r²SCAN+rVV10 predicts that Hg1 Se14 Sn7 (R3̄, #148) has a net moment of 0.00 μB per atom.

r²SCAN+rVV10 gives Al5 As2 Ga1 Sb4 (P4̄m2, #115) a density of 4.35 g/cm³, an energy above competing phases of 28 meV/atom and a cohesive energy of 3.58 eV/atom.

r²SCAN predicts that the C2 La1 N2 Zr3 (0001) surface (R3̄m, #166) (remark: on (0001), with the saddle 0.49 eV below the gas) has a barrier to splitting gaseous NH3 in r2SCAN of 0.00 eV.

r²SCAN+rVV10 gives Al1 Cl1 O4 Y2 (Pbcm, #57) a net moment of 0.00 μB per atom.

r²SCAN predicts that C3 Ti1 Zr2 (P3̄m1, #164) has a theoretical band gap of 0.00 eV.

r²SCAN gives the (110) surface of spinel MgGa2O4 (Fd-3m) a surface energy of 1.67 J/m².

r²SCAN predicts that MgFe2Ir2 (P4/nmm) has a largest atomic moment of 3.41 μB, a magnetisation of 1.30 T, a size of the spin polarisation at Fermi level of 29 % and a lead of parallel spins over the best other order of 8 meV per magnetic atom.

r²SCAN predicts that a neutral vacant N site (VN) in K1 N3 Zr2 (I4/mmm, #139) has a change of the net moment by a vacancy of 0.00 μB.